compound, space group, system, functional, computed electronic band gap [eV]
β-Ge3N4, "P63/m, hexagonal", -, HSE06@PBE, 3.6
SrCaSi (100) surface, "Pnma, orthorhombic", 8.1-Å-thick slab, HSE06 hybrid DFT, 0.6